First-principles data

Calculations on gaseous Ge(CH2SiMe3)Cl3 with PBE0-D3(BJ) yield a d(Ge-C), centre to ligand of 1.913 Å, a d(Ge-Cl), centre to ligand of 2.138 Å, an IAO atomic charge at the Ge centre of 1.04 e and a Bader charge of the central Ge atom of 1.86 e.